compound & symmetry & functional & phonon energy below which half of the resistivity at 77 K lies [meV] \\
\hline
Hf3C2N & P-3m1, No. 164 & r2SCAN meta-GGA & 18 \\
Cr3Si-type Mo3Os & - & r2SCAN meta-GGA & 12 \\
Ti6C2N & P42/mnm, No. 136 & r2SCAN meta-GGA & 26 \\
platinum silicide & Cmcm, No. 63 & PBEsol + spin-orbit coupling & 8.6 \\
NiAs-type platinum monobismuthide & - & r2SCAN meta-GGA & 7.4 \\
YNi2GaSi & P4/nmm, No. 129 & r2SCAN meta-GGA & 14 \\
SmAg2Si2 & I4/mmm, No. 139 & r2SCAN meta-GGA & 12 \\
NdRe4Si2 & Pnnm, No. 58 & DFT (PBEsol) & 13 \\